r2SCAN+rVV10 run on Ag2SbTeSe2 (Cmc21), 121Sb Mössbauer spectrum finished: isomer shift against InSb (Sb) = -3.49 mm/s, quadrupole coupling (Sb) = 3.39 mm/s, field gradient Vzz (Sb) = -7.74 ×10²¹ V/m², field gradient's asymmetry (Sb) = 0.07
r2SCAN+rVV10 run on ZrF4·3H2O (P21/c) finished: elastic constant (C44) = 22.4 GPa, elastic constant (C55) = 11.6 GPa, elastic constant (C66) = 10.0 GPa, elastic constant (C15) = -2.0 GPa, elastic constant (C25) = -11.8 GPa, elastic constant (C35) = -13.8 GPa